Simulation summary

Compound; Symmetry; Method; Remark; Magnetization M [μ_B/atom]
Cu2InGaTe4; I-4, #82; HSE06 hybrid DFT; -; 0.0
TiV2Mo3B4; Amm2, #38; r2SCAN meta-GGA; -; 0.0
MoBe8Si7As12P4; P1; r2SCAN meta-GGA; the magnetic order is undecided; 0.1
CuPt2Se4; Fd-3m, #227; r2SCAN+rVV10; -; 0.0
PbGe4O9; C2; r2SCAN meta-GGA; -; 0.0
MgAlON; Pca21, #29; HSE06 hybrid DFT; -; 0.0
Yb3Al5O12; Ia-3d; HSE06 hybrid DFT; the magnetic order is undecided; 0.0
Rh13Pt3; Amm2; r2SCAN meta-GGA; -; 0.0
Ba3In2Sn2; Immm; r2SCAN meta-GGA; -; 0.0
Be26FeSe27; F-43m, #216; r2SCAN meta-GGA; the magnetic order is undecided; 0.1
ErTl7; P4/mmm; r2SCAN+rVV10; 4f moments left out; 0.0
SrZn7O8; P3m1, #156; r2SCAN meta-GGA; -; 0.0
Ba2Bi3; Immm, #71; r2SCAN meta-GGA; -; 0.0
struvite-type RbMgAsO4·6H2O; -; HSE06+D3; -; 0.0
BaZn; Pm-3m, #221; r2SCAN meta-GGA; -; 0.0
Sc6Os7Al16; Fm-3m; r2SCAN meta-GGA; -; 0.0
Pm15AsSe8O48; P1, #1; r2SCAN meta-GGA; 4f moments left out; 0.0
Na2PdP2O7; C2/c; r2SCAN+rVV10; -; 0.0
Rb3InSb2; Ibam, #72; r2SCAN+rVV10; -; 0.0
La2SbO2; I4/mmm, #139; r2SCAN meta-GGA; -; 0.0
La5Pb3; P63/mcm; DFT-LDA; -; 0.0
Na4CrO5; I4, #79; r2SCAN+U; -; 0.0
Y3Zr2N4; P-3m1, #164; r2SCAN+rVV10; -; 0.0
Pb15CuS48; Cm, #8; r2SCAN+rVV10; the magnetic order is undecided; 0.0